Calculated properties

acac ligand detachment from Ru(acac)3* to give Ru(acac)2* + acac* on Ru(0001) with H preadsorbed at 7.5 × 10¹⁴ atoms/cm², 1.59 nm² cell, acac: acetylacetonate
functional: rev-vdW-DF2
remark: this method missed its lab check on clean surfaces' barriers; DFT didn't follow the whole path
reaction barrier measured from the adsorbed reactant: 0.27 eV